Simulation summary

ScNbN₂(11-20) surface (space group P6₃/mmc, #194), 7.6-Å-thick slab by r2SCAN => theoretical band gap 0.00 eV
BaPtIn₃(100) surface (space group P4/nmm, #129), 4.8-Å-thick slab by r2SCAN => surface formation energy 0.69 J/m²
Ti2ZnAl (space group P4/mmm) by PBEsol (remark: without LO-TO splitting) => ω_max(Γ) 312 cm⁻¹
Nb4MoNi (space group P4/mmm) by r2SCAN => lattice parameter a 3.243 Å, lattice constant c 9.330 Å, ρ 8.906 g/cm³, average distance from each atom to its closest neighbor 2.744 Å, mean Nb–neighbor distance (14 nearest neighbors) 2.959 Å
ilmenite-type zinc metatitanate (space group R-3, #148), Ir_Ti, dopant: Ir, 25% by PBEsol (remark: doubtful: the cells may be in different spin or electronic states, so their differences needn't come from the stated change) => theoretical widest gap in the density of states around EF 1.373 eV, theoretical energy separation between the highest filled and lowest empty states 0.000 eV [experiment: undoped ZnTiO3 (R-3): band gap 3.06 eV]
Hf2Pd3In (space group P-3m1), Al substituting for In, 1 in 6 by r2SCAN+SOC => electronic DOS in a window of about ±0.4 eV centered on the Fermi energy 0.577 states/eV per atom
Sc₄Pt₂PdCu (space group R-3m, #166), Ga_Pt, 1 out of 8 by r2SCAN+rVV10+SOC (remark: doubtful: it includes the strain energy of another functional's geometry) => substitutional energy 1.20 eV
ZrMnPt₂(100) surface (space group I4/mmm, #139), 6.0-Å-thick slab by mBEEF => E_vac − EF 4.22 eV
LaAg₃Zn₂ (space group P6₃/mmc, #194) by HISS => electronic DOS in a window of about ±0.4 eV centered on the Fermi energy 0.393 states/eV per atom
Ti₂NbSi₆ (space group C222, #21), As_Si (14-fold site), 1 out of 24 by PBEsol => substitutional energy -0.12 eV
BaCd(110) surface (space group Pm-3m, #221), 8.8-Å-thick slab by HSE06 (remark: doubtful: it includes the strain energy of another functional's geometry) => surface formation energy 0.43 J/m²
CaZnAl (space group C2/m, #12), neutral Zn_Al, 36-atom supercell, referenced to the pure elements by HSE06 (remark: doubtful: it includes the strain energy of another functional's geometry) => formation enthalpy 0.08 eV